Simulation summary

With r²SCAN, we obtain for a Cd atom occupying a Zn lattice site in GaZnTi (No. 194) (doped with 25% cadmium) an a-axis length of 4.277 Å, a cell length c of 5.951 Å, an average nearest-neighbor distance at the 3-coordinate dopant site of 2.470 Å and a change in cell volume per atom of 4.277 %.
With r²SCAN, we obtain for an Al atom occupying a Ni lattice site in NiTiP (No. 62) (1-in-8 replacement) an a-axis length of 6.050 Å, a lattice parameter b of 3.532 Å, a cell length c of 7.021 Å, an average nearest-neighbor distance at the 4-coordinate dopant site of 2.377 Å and a change in cell volume per atom of 1.571 %.
With r²SCAN+D3(BJ), we obtain for Bi substituting for S (site 3 of 4) in Nb2MoReS8 (Imm2) (1 in 16) an a-axis length of 3.263 Å, a lattice parameter b of 25.23 Å, a cell length c of 5.565 Å, an average nearest-neighbor distance at the 3-coordinate dopant site of 2.994 Å and a change in cell volume per atom of 3.615 %.
Calculations on a Ru atom occupying a Hf lattice site in WHfSi (No. 62) (1-in-8 replacement) with r²SCAN yield an a-axis length of 6.900 Å, a lattice parameter b of 3.459 Å, a cell length c of 8.142 Å, an average nearest-neighbor distance at the 9-coordinate dopant site of 2.852 Å and a change in cell volume per atom of -1.503 %.
With GGA-PBEsol, we obtain for Mn substituting for Fe (4-fold site) in UFe2P2 (P4/nmm) (25% Mn) an a-axis length of 3.895 Å, a cell length c of 8.708 Å, an average nearest-neighbor distance at the 4-coordinate dopant site of 2.264 Å and a change in cell volume per atom of 0.475 %.
With r²SCAN, we obtain for Cu4Al3 (R3m) an a-axis length of 2.721 Å and a cell length c of 43.10 Å.
With r²SCAN, we obtain for Cd4Hg2S5Se (P3m1) an a-axis length of 4.207 Å and a cell length c of 20.56 Å.
Calculations on Ca substituting for Ba in BaLaZn4 (P6/mmm) (11.1% Ca) with r²SCAN yield an a-axis length of 4.701 Å, a cell length c of 7.849 Å, an average nearest-neighbor distance at the 14-coordinate dopant site of 3.562 Å and a change in cell volume per atom of -1.531 %.
With r²SCAN, we obtain for a Nb atom occupying a Hf lattice site in ordered Hf$_{0.5}$Ti$_{0.5}$Ag (No. 99) (1-in-8 replacement) an a-axis length of 3.342 Å, a cell length c of 6.444 Å, an average nearest-neighbor distance at the 14-coordinate dopant site of 3.064 Å and a change in cell volume per atom of -0.587 %.
With r²SCAN, we obtain for a Zr atom occupying a Hg lattice site in zinc-blende HgS (doped with 12.5% zirconium) an a-axis length of 6.014 Å, an average nearest-neighbor distance at the 4-coordinate dopant site of 2.454 Å and a change in cell volume per atom of 3.893 %.
With r²SCAN, we obtain for NiVGe (No. 11) an a-axis length of 2.762 Å, a lattice parameter b of 4.045 Å, a cell length c of 6.776 Å, a mass density of 8.041 g/cm^3, an average nearest-neighbor distance ⟨d$_{NN}$⟩ of 2.417 Å and a conventional-cell β of 96.00 degrees.
Calculations on a Sb atom occupying a Te lattice site (site 2 of 3) in Cd$_{6}$SSe$_{2}$Te$_{3}$ (No. 8) (doped with 16.7% antimony) with r²SCAN yield an a-axis length of 16.49 Å, a lattice parameter b of 4.380 Å, a cell length c of 10.74 Å, an average nearest-neighbor distance at the 4-coordinate dopant site of 2.773 Å and a change in cell volume per atom of -0.330 %.